Computed values

Compound  Space group  System  Functional  Remark  Result
4H-SrMnO3  P63/mmc  (10-11) surface  r2SCAN+U  -  surface energy 1.2 J/m2
Rb12Au6O  R-3  (12-32) surface  r2SCAN+rVV10  -  work function 2.2 eV
half-Heusler SnPdHf  -  -  perturbation theory (r2SCAN)  -  electronic permittivity, as AMSET was given it 17.3
Zr3PtC  Cmcm  temperature: 300, mass of: C, mass: 1.0  Boltzmann equation in r2SCAN, with C's mass set to 1  without scattering by electrons; metallic, and in good metals electrons carry most of the heat; the lattice part leaves out scattering by electrons, so may be too high  mean lattice thermal conductivity at 300 K by the Boltzmann equation in r2SCAN, with one element's mass changed 5.68 W/(m K); lattice thermal conductivity in its best direction at 300 K by the Boltzmann equation in r2SCAN, with one element's mass changed 7.05 W/(m K); lattice thermal conductivity in its worst direction at 300 K by the Boltzmann equation in r2SCAN, with one element's mass changed 4.35 W/(m K); ratio of the best direction's lattice thermal conductivity to the worst's at 300 K by the Boltzmann equation in r2SCAN, with one element's mass changed 1.62; mean lattice thermal conductivity with one isotope of each element at 300 K by the Boltzmann equation in r2SCAN, with one element's mass changed 5.86 W/(m K); lattice thermal conductivity along a at 300 K by the Boltzmann equation in r2SCAN, with one element's mass changed 7.05 W/(m K)